| compound | case | functional | remark | result |
|---|---|---|---|---|
| aminated monoclinic HfO2(001), with 3.8 bridging NH2 and 3.8 bridging OH per nm² | reaction SiMe3(NMe2) → SiMe3* + NMe2* (SiMe3(NMe2) = (dimethylamino)trimethylsilane), 1.06 nm² cell, gas at 10 Pa | transition-state theory on ωB97M-V//r²SCAN+rVV10 | r2SCAN+rVV10 missed its lab check on sticking probabilities; the product can fall back, so it assumes a further step that takes 1 s; the slab has a lower form; with estimated vibrations | common logarithm of the net per-site reaction rate in s⁻¹ at 150 °C, competition from other reactions ignored -15.2; common logarithm of the net per-site reaction rate in s⁻¹ at 250 °C, competition from other reactions ignored -15.3; common logarithm of the net per-site reaction rate in s⁻¹ at 350 °C, competition from other reactions ignored -15.3; common logarithm of the net per-site reaction rate in s⁻¹ at 450 °C, competition from other reactions ignored -15.3 |
| clean ruthenium (0001) surface | reaction [C4H7O]* + Ru(chd)(CO)3 → [C4H7O]Ru(chd)(CO)2* + CO (Ru(chd)(CO)3 = tricarbonyl(1,3-cyclohexadiene)ruthenium) at a full inhibitor layer of butanal (bound by butanal → C4H7O* + ½ H2; 3.8 per nm²), 1.57 nm² supercell, gas pressure 10 Pa | transition-state theory on rev-vdW-DF2//r²SCAN+rVV10 | not checked against measurements; an unconfirmed saddle; with estimated vibrations | common logarithm of the net per-site reaction rate in s⁻¹ at 150 °C, competition from other reactions ignored -27.5; common logarithm of the net per-site reaction rate in s⁻¹ at 250 °C, competition from other reactions ignored -23.0; common logarithm of the net per-site reaction rate in s⁻¹ at 350 °C, competition from other reactions ignored -19.9 |
| model native oxide of Cu: Cu2O(100), bridging OH coverage 5.6 per nm² | reaction O-H* + HfCl4 → O-HfCl3* + HCl at a full inhibitor layer of 3-hexyne (bound by hexyne + H* → C6H11*; 2.8 per nm²), 1.43 nm² supercell, gas pressure 10 Pa | transition-state theory on rev-vdW-DF2//r²SCAN+rVV10 | not checked against measurements; a higher saddle may lie on the way; an unconfirmed saddle; the rate leaves out the wait in a deeper state, so may be far too fast; with estimated vibrations | common logarithm of the net per-site reaction rate in s⁻¹ at 250 °C, competition from other reactions ignored 0.0 |
| amorphous SiO2 film surface with an areal OH density of 4.1/nm² | reaction O-H* + Ru(tmm)(CO)3 → O-Ru(CO)3(tmm·H)* (Ru(tmm)(CO)3 = tricarbonyl(trimethylenemethane)ruthenium) at a full inhibitor layer of CF3COOH (bound by CF3COOH + OH* → C2O2F3* + H2O; 3.4 per nm²), 1.45 nm² supercell, gas pressure 10 Pa | transition-state theory on r²SCAN+rVV10 | not checked against measurements; a higher saddle may lie on the way; from a constrained structure, not a true saddle; one patch of a glass that a learned potential made; the product can fall back, so it assumes a further step that takes 1 s; the slab has a lower form; with estimated vibrations | common logarithm of the net per-site reaction rate in s⁻¹ at 150 °C, competition from other reactions ignored -25.8; common logarithm of the net per-site reaction rate in s⁻¹ at 250 °C, competition from other reactions ignored -23.6; common logarithm of the net per-site reaction rate in s⁻¹ at 350 °C, competition from other reactions ignored -22.1 |
| NH2/NH-terminated amorphous Si3N4 (4.3 NH2/nm², 4.3 NH/nm²) | reaction [C4H11N]* + MoCl5 → [C4H11N]·MoCl5 at a full inhibitor layer of butylamine (bound by BuNH2 → C4H11N*; 1.7 per nm²), 1.16 nm² supercell, gas pressure 10 Pa | transition-state theory on optB88-vdW//r²SCAN+rVV10 | not checked against measurements; an unconfirmed saddle; its edge-sharing tetrahedra may be unusually reactive; one patch of a glass that a learned potential made; the slab has a lower form; with estimated vibrations | common logarithm of the net per-site reaction rate in s⁻¹ at 250 °C, competition from other reactions ignored 1.0; common logarithm of the net per-site reaction rate in s⁻¹ at 400 °C, competition from other reactions ignored 3.6; common logarithm of the net per-site reaction rate in s⁻¹ at 550 °C, competition from other reactions ignored 3.9 |
| bare Pt(111) | reaction Hf(NMe2)4 → Hf(NMe2)3* + NMe2* (Hf(NMe2)4 = tetrakis(dimethylamido)hafnium) at a full inhibitor layer of 3-hexyne (bound by hexyne → C6H9* + ½ H2; 3.0 per nm²), less one molecule per cell,, 1.67 nm² cell, gas at 10 Pa | transition-state theory on optB88-vdW//r²SCAN+rVV10 | not checked against measurements; an unconfirmed saddle; the product can fall back, so it assumes a further step that takes 1 s; with estimated vibrations | common logarithm of the net per-site reaction rate in s⁻¹ at 150 °C, competition from other reactions ignored -23.6; common logarithm of the net per-site reaction rate in s⁻¹ at 250 °C, competition from other reactions ignored -22.6; common logarithm of the net per-site reaction rate in s⁻¹ at 350 °C, competition from other reactions ignored -21.9 |
| clean tungsten (110) surface | reaction Zr(NMe2)4 → Zr(NMe2)3* + NMe2* (Zr(NMe2)4 = tetrakis(dimethylamido)zirconium) at a full inhibitor layer of acetylacetone (enol) (bound by Hacac → C5H7O2* + ½ H2; 2.7 per nm²), 1.48 nm² supercell, gas pressure 10 Pa | transition-state theory on rev-vdW-DF2//r²SCAN+rVV10 | not checked against measurements; from a constrained structure, not a true saddle; the inhibitors move aside, over an unknown barrier; the product can fall back, so it assumes a further step that takes 1 s; with estimated vibrations | common logarithm of the net per-site reaction rate in s⁻¹ at 150 °C, competition from other reactions ignored -37.5; common logarithm of the net per-site reaction rate in s⁻¹ at 250 °C, competition from other reactions ignored -34.3; common logarithm of the net per-site reaction rate in s⁻¹ at 350 °C, competition from other reactions ignored -32.1 |
| amorphous WO3 with 4.1 OH per nm² (a model of tungsten's native oxide) | reaction O-H* + Ru(tmm)(CO)3 → O-Ru(CO)3(tmm·H)* (Ru(tmm)(CO)3 = tricarbonyl(trimethylenemethane)ruthenium) at a full inhibitor layer of butylphosphonic acid (bound by BuPO3H2 + OH* → PC4H10O3* + H2O; 1.4 per nm²), less one molecule per cell,, 1.46 nm² cell, gas at 10 Pa | transition-state theory on optB88-vdW//r²SCAN+rVV10 | not checked against measurements; from a constrained structure, not a true saddle; one patch of a glass that a learned potential made; the product can fall back, so it assumes a further step that takes 1 s; with estimated vibrations | common logarithm of the net per-site reaction rate in s⁻¹ at 150 °C, competition from other reactions ignored 2.4; common logarithm of the net per-site reaction rate in s⁻¹ at 250 °C, competition from other reactions ignored -0.3; common logarithm of the net per-site reaction rate in s⁻¹ at 350 °C, competition from other reactions ignored -2.4 |
| amorphous Al2O3 with 7.2 OH per nm² | reaction Hf(MeCp)2Me2 → Hf(MeCp)2Me* + Me* (Hf(MeCp)2Me2 = dimethylbis(methylcyclopentadienyl)hafnium), 2.22 nm² cell, gas at 10 Pa | transition-state theory on rev-vdW-DF2//r²SCAN+rVV10 | this method missed its lab check on sticking probabilities; a lower path may exist; includes a surface proton's move; one patch of a glass that a learned potential made; the product can fall back, so it assumes a further step that takes 1 s; the slab has a lower form; with estimated vibrations | common logarithm of the net per-site reaction rate in s⁻¹ at 150 °C, competition from other reactions ignored -13.7; common logarithm of the net per-site reaction rate in s⁻¹ at 250 °C, competition from other reactions ignored -14.2; common logarithm of the net per-site reaction rate in s⁻¹ at 350 °C, competition from other reactions ignored -14.5; common logarithm of the net per-site reaction rate in s⁻¹ at 450 °C, competition from other reactions ignored -14.7 |
| amorphous InGaZnO4 film surface with an areal OH density of 6.9/nm² | reaction C3H9OSi* + H* → C3H10OSi at a full inhibitor layer of (dimethylamino)trimethylsilane (bound by SiMe3(NMe2) + H* → SiC3H9* + C2H7N; 3.4 per nm²), cell footprint 1.16 nm² | transition-state theory on rev-vdW-DF2//r²SCAN+rVV10 | r2SCAN+rVV10 missed its lab check on layers' densities and losses; one patch of a glass that a learned potential made; the loss may only thin the layer; the saddle may be that of another motion; the slab has a lower form | common logarithm of the net per-site reaction rate in s⁻¹ at 150 °C, competition from other reactions ignored -8.9; common logarithm of the net per-site reaction rate in s⁻¹ at 250 °C, competition from other reactions ignored -3.6; common logarithm of the net per-site reaction rate in s⁻¹ at 350 °C, competition from other reactions ignored -0.1; common logarithm of the net per-site reaction rate in s⁻¹ at 450 °C, competition from other reactions ignored 2.4 |
| clean copper (111) surface | reaction RuCp2 → C10H9Ru* + H* (by C-H scission; RuCp2 = bis(cyclopentadienyl)ruthenium) at a full inhibitor layer of 3-hexyne (bound by hexyne → C6H9* + ½ H2; 2.7 per nm²), less one molecule per cell,, 1.48 nm² supercell, gas pressure 10 Pa | transition-state theory on r²SCAN+rVV10 | not checked against measurements; an unconfirmed saddle; assumes that the H is carried off; the inhibitors move aside, over an unknown barrier; with estimated vibrations | common logarithm of the net per-site reaction rate in s⁻¹ at 150 °C, competition from other reactions ignored -4.0; common logarithm of the net per-site reaction rate in s⁻¹ at 250 °C, competition from other reactions ignored -3.2; common logarithm of the net per-site reaction rate in s⁻¹ at 350 °C, competition from other reactions ignored -2.6 |
| clean molybdenum (110) surface | reaction MoO2Cl2 → MoOCl2* + O* at a full inhibitor layer of CF3COOH (bound by CF3COOH → C2OF3* + O* + ½ H2; 3.9 per nm²), 1.54 nm² supercell, gas pressure 10 Pa | transition-state theory on optB88-vdW//r²SCAN+rVV10 | not checked against measurements; its electronic state is in doubt; the product can fall back, so it assumes a further step that takes 1 s; with estimated vibrations | common logarithm of the net per-site reaction rate in s⁻¹ at 250 °C, competition from other reactions ignored -2.3; common logarithm of the net per-site reaction rate in s⁻¹ at 400 °C, competition from other reactions ignored -4.5; common logarithm of the net per-site reaction rate in s⁻¹ at 550 °C, competition from other reactions ignored -6.3 |